- Cu₂CdSiS₂Te₂ (space group Fmm2): r²SCAN (remark: doubtful) CBM effective mass 0.19 mₑ